Task: estimate the RPBE//r2SCAN+rVV10 result for the etch step Cl2(g) → Cl (held as an anion, near the surface but with no covalent bond to it) + Cl (on its neighbour Si and the site's own Si), with the surface's Si-Si (the named bond) parted (the first reaction of Cl2 near the Si-Si back bond of (*Si)2SiCl2; once the site has reacted with 1 Cl2) on mono-Cl-terminated Si(111), one Cl per top-layer Si (1.15 nm² supercell) (remark: not checked against measurements; an adsorbed atom starts beneath the surface; includes the strain of a crowded layer).
Answer: initial-state adsorption energy E_ads (negative values indicate binding) 0.10 eV and ΔE_rxn (separated reactants → product) 0.63 eV

Task: estimate the r2SCAN+rVV10 result for the etch step (*O)3Si(OH) + HCl(g) → (*O)3SiCl + H2O(g) (HCl replacing OH) on amorphous SiO2 with 1.4 free OH per nm² (at the Si that starts bonded to O at 1.62, O at 1.64, O at 1.64 and O at 1.66 Å, whose 1.62 Å bond breaks, 1.45 nm² cell) (remark: not checked against measurements; one patch of a glass that a learned potential made; one site of one small amorphous model; the surface is metastable, as it has a lower form).
Answer: binding energy of the reactant to the surface (negative if bound) -0.39 eV

Q: What does r2SCAN+rVV10 give for the reaction Si2H6(g) → Si2H5* + H* (dissociative adsorption) at two bonded surface atoms (bare Ge and bare Ge) on Si(110) surface with its remaining dangling bonds terminated by H (1.25 nm² supercell) (remark: not checked against measurements)?
A: The binding energy before reaction (negative if bound) is -0.41 eV and the reaction energy ΔE, separated reactants → product is -1.82 eV.

Q: What does rev-vdW-DF2//r2SCAN+rVV10 give for the reaction Mg(C5H5)2(g) → MgC5H5* + C5H5* (dissociative adsorption; MgC5H5 goes to the In atom and C5H5 to the P atom) at two top atoms that surface each other across a trough (bare In and bare P) on clean (110) surface of InP (1.47 nm² supercell) (remark: not checked against measurements)?
A: The binding energy before reaction (negative if bound) is -0.95 eV and the reaction energy ΔE, separated reactants → product is 0.15 eV.

Task: estimate the RPBE//r2SCAN+rVV10 result for the reaction Si3H8(g) + H* → SiH3* + Si2H6(g) (exchange with a surface group; the two bonds swap partners) at a surface Ge atom on H/Ge(110) (1.36 nm² supercell) (remark: not checked against measurements).
Answer: binding energy before reaction (negative if bound) 0.23 eV, reaction energy from separated reactants to separated products -0.04 eV, reaction energy from separated reactants to adsorbed products, before desorption 0.14 eV and energy cost of desorbing the gaseous product from the surface -0.19 eV

Task: estimate the HSE06-D3(BJ)//r2SCAN+rVV10 with a ωB97M-V cluster correction result for the etch step (*C)3SiH + CH3(g) → (*C)3Si• + CH4(g) (CH3• taking H) on 4H-SiC(0001), with one H on each top Si atom (0.98 nm² cell) (remark: not checked against measurements; on the hexagonally stacked one of this polytype's two terraces).
Answer: binding energy of the reactant to the surface (negative if bound) -0.11 eV, reaction energy from separated reactants to separated products -0.63 eV, reaction energy from separated reactants to adsorbed products -0.73 eV and energy required to desorb the volatile reaction product 0.10 eV

Task: estimate the HSE06-D3(BJ)//r2SCAN+rVV10 with a CCSD(T) cluster correction result for the etch step (*N)2(*NH)GeF + HCl(g) → (*N)2GeClF···*NH2 (HCl adding across the Ge-N back bond (to *NH); Ge in place of the reacting Si atom) on NH₂/NH-terminated β-Si₃N₄(0001) (6.0 NH₂/nm², 6.0 NH/nm²) (cell area 1.50 nm²) (remark: not checked against measurements; a proton is already shared or passed in the adsorbed state).
Answer: binding energy of the reactant to the surface (negative if bound) -0.83 eV